{"formula": "diamond (carbon)", "case": "Ag on a lattice site (Ag_C), charge +1, spin 1, about C3v symmetry, nucleus: C with 4 C at 1.53 to 1.56 Å, 2.55 Å from the atom with the most spin, mean of 3 alike", "xc": "r2SCAN on HSE06 geometries", "net spin on the atom (in its Voronoi cell) [electrons]": 0.017}
{"formula": "non-crystalline In–Ga–Zn oxide with [In]:[Ga]:[Zn] = 3:2:1", "case": "O atom (of a hydroxyl; neighbours Ga at 2.04 Å (which has 5 O), Zn at 2.19 Å (5 O), In at 2.21 Å (7 O); H at 0.974 Å; 0.97 Å from the defect) at interstitial H (charge +1; as a hydroxyl; nearest metals Zn at 2.3 Å, Ga at 2.4 Å, In at 2.6 Å, Ga at 3.0 Å and In at 3.0 Å)", "xc": "r2SCAN ΔSCF", "remark": "a learned potential made the glass; without the cell's charged background, about 0.2 eV higher per unit of positive charge", "core-level O 1s binding-energy shift (relative to its element's mean in the defect-free film) [eV]": 1.53}